DFT results

At the HSE06+D3(BJ) level, orthorhombic Cl2 F3 I1 Pb1 (Cmce) (under 0.5 GPa) (remark: doubtful: this method may have relaxed the cell to another structure than the given one) shows a volume of 21.3 Å³ per atom.

According to PBEsol+DMFT, monoclinic Pd3 Se4 (C2/m) (uniaxial strain ε = -1% along [100]) has a largest lasting moment of a d shell in the paramagnet of 0.050 μB, a largest instantaneous moment of a d shell of 0.933 μB and a mass enhancement of the quasiparticles of 1.058.